| Compound | Case | Theory | Remark | θ_vdW | Widest opening diameter [Å] | Mean thickness of the molecular layer, from the surface to each molecule's top atom [Å] |
|---|---|---|---|---|---|---|
| clean c-TaN(100), distorted | inhibitor layer of butylphosphonic acid (bound by BuPO3H2 → PC4H10O3* + ½ H2), in-plane cell area 1.54 nm², areal density of 0.6 molecules/nm² | r2SCAN+rVV10 | its electronic state is in doubt; r2SCAN+rVV10's magnetism here may be an artefact | 0.26 | 9.2 | 4.2 |